HSE06@PBE run on WMoS2Te2, isolated sheet, +3% in-plane biaxial strain finished: computed smallest direct gap = 1.314 eV